| compound | symmetry | system | method | remark | result |
|---|---|---|---|---|---|
| ordered W0.5Mo0.5Se0.75Te1.25 | P3m1, No. 156 | (0001) in-plane biaxial strain of -3% | optB88-vdW | - | calculated smallest valence-to-conduction band gap at the same k-point 0.997 eV |
| C9H8BrNS | P-1, No. 2 | P = 0.5 GPa | r2SCANh | doubtful: the cells may differ in a second way, such as a distortion that only some of them made, so their differences needn't come from the stated change | calculated smallest valence-to-conduction band gap at the same k-point 2.874 eV |
| fcc Rn | - | - | HSE06+D3 | - | calculated smallest valence-to-conduction band gap at the same k-point 6.072 eV; median of the energy distribution of optical transitions 10.43 eV |
| B8P6SbAs | Amm2, No. 38 | - | HSE06 hybrid DFT | - | calculated smallest valence-to-conduction band gap at the same k-point 1.839 eV; orientationally averaged effective hole mass (harmonic average) 0.276 m0 |